Calculated properties

compound, system, method, remark, ²H C_Q [MHz], asymmetry ηQ of the quadrupole coupling tensor
am-InGaZnO4, "H atom (neighbours Zn at 1.60 Å (which has 3 O), Zn at 1.86 Å (4 O); nearest O at 2.62 and 2.88 Å) at an O vacancy holding one H (charge -1; as H on metal; the missing O was bonded to 1 Ga and 3 Zn; nearest metals Zn at 1.8 Å, Zn at 1.9 Å, Zn at 2.0 Å, Ga at 3.0 Å and In at 3.3 Å)", HSE06 on r²SCAN geometries, "such values missed their lab check, which had only other elements; a learned potential made the glass; it may ionize in a larger cell; metals trap two of the electrons, and in HSE06 such forms are almost never as stable as charge +1", 0.051, 0.46